Calculated properties

We ran r2SCAN meta-GGA on La4Se3SCl4 [Pm] (-1.2% biaxial strain in the (001) plane) and found that its unit cell dimension a is 7.509 Å, its lattice constant b is 4.296 Å, its unit cell dimension c is 9.208 Å, its volumetric mass density is 5.403 g/cm3, its ⟨dNN⟩ is 2.958 Å and its smallest first-neighbour distance of chlorine is 2.906 Å.
We ran PET-OMat-S (machine-learned potential) on RhAlF6 [R-3] and found that its volume per atom is 11.8 Å3/atom.